Calculated properties

| compound | space group | case | method | remark | result |
|---|---|---|---|---|---|
| Bi3YSe4F4 | P3m1, #156 | - | r²SCAN+rVV10+SOC | - | heat of formation -1.78 eV atom⁻¹ |
| Al3PSb2 | P3m1, #156 | -0.8% [0001] uniaxial strain | HSE | - | calculated band gap 0.92 eV |
| NbY6O12 | R-3, #148 | - | MS-PBEl | - | heat of formation -3.33 eV atom⁻¹ |
| Zr3S4Te2 | P-3m1, #164 | -0.5% isotropic strain within the (0001) plane | r²SCAN+rVV10 | - | electronic DOS in a window of about ±0.2 eV centered on the Fermi energy 0.220 states/eV per atom; E(ε) − E(0) 0.537 meV per atom; half-trace of the in-plane stress tensor (compression negative) -0.702 GPa |
| AgAuCuPSe4 | I-4 | - | MACE-MPA-0 (machine-learned potential) | doubtful: the cell and its end members may not have kept one structure | formation energy referenced to the I-4 phases of Ag2CuPSe4 and Au2CuPSe4 -4.622 meV per atom |
| TlPbCsCl6 | P312, #149 | (11-20) in-plane biaxial strain of +2%, no out-of-plane cell relaxation | HISS | - | calculated Eg^dir 3.668 eV |
| Bi3SbP4S4 | P1, #1 | - | r²SCAN+D3(BJ) | - | electron effective mass m* 0.24 m_0 |
| CrMnB2 | Amm2, #38 | - | HSE | - | calculated band gap 0.00 eV |
| NiSi (nickel monosilicide) | Pmmn, #59 | - | WC | - | electronic DOS in a window of about ±0.2 eV centered on the Fermi energy 0.233 states/eV per atom; Fermi-surface average of vF 4.614 10⁵ m/s |
| Mg4SeTe3 | R3m, #160 | - | r²SCAN | - | cell volume per atom 31.8 Å³ per atom |
| InAg2CaS4 | I-42m, #121 | - | vdW-DF-cx | without LO-TO splitting | maximum zone-center phonon frequency (no LO-TO splitting) 318 cm^-1 |
| PdNi2S4 | Cmmm, #65 | at 3 GPa | optB88-vdW | - | cell volume per atom 15.5 Å³ per atom |